Simulation summary

r²SCAN predicts that tetragonal Ti$_{2}$WMn$_{3}$ in No. 123 has a lattice constant a of 2.972 Å, a lattice constant c of 8.956 Å, a density of 9.325 g/cm³ and a mean distance to the nearest neighbour of 2.566 Å.

HSE06 gives monoclinic Ag$_{2}$CdSiS$_{2}$Se$_{2}$ in No. 5 (+0.8% (001) biaxial strain) a lattice constant a of 13.23 Å, a lattice constant b of 5.728 Å, a lattice constant c of 5.644 Å, a density of 4.960 g/cm³, a mean distance to the nearest neighbour of 2.338 Å and a shortest distance from Cd to its first shell of neighbours of 2.593 Å.